First-principles data

α-cristobalite SiO2(101) with 4.9 single silanols per nm², reaction O-GaEt2* + H → O-GaEt(CH2CH2)* + H2 (hydrogen abstraction by a radical; following O-H* + GaEt3 → O-GaEt2* + C2H6; the grafted Ga is bonded to one O and one OH of the surface), 1.63 nm² cell | r2SCAN+rVV10 (remark: no other adsorption site was searched) | zero-point vibrational energy (ZPVE) correction to the adsorption energy prior to reaction: 0.00 eV
monoclinic HfO2 (space group P21/c), La on Hf's site next to Nb on Hf's site, charge +2, spin 1, about C1 symmetry, nucleus: O with 3 Hf at 2.13 to 2.29 Å and 1 O at 2.36 Å, with the most spin | HSE06 | isotropic hyperfine parameter a for ¹⁷O: -22.5 MHz | ¹⁷O anisotropic hfi parameter (A∥ − a)/2: -60.4 MHz | ¹⁷O quadrupolar coupling constant C_Q: -14.2 MHz | EFG asymmetry (V_xx − V_yy)/V_zz: 0.18 | net unpaired spin inside the atomic Voronoi polyhedron: 0.809 electrons | local s-channel spin population (PAW-sphere projection): 0.012 electrons